r2SCAN run on RhYGe (Pnma), (001) face, Y-terminated, with Ge beneath finished: direction-averaged surface stress (tensile positive) = 1.6 N/m
DD-RSH-CAM run on Al2MoO6 (P42/mnm), Nb on Mo's site (remark: further charges may be stable) finished: charge-state transition level (0/−) referenced to the VBM = 1.15 eV, charge-state transition level (0/−) under the CBM = 1.90 eV